We ran r2SCAN+U on MnPa2MoO8 (I-4m2) and found that its magnetisation is 0.25 T.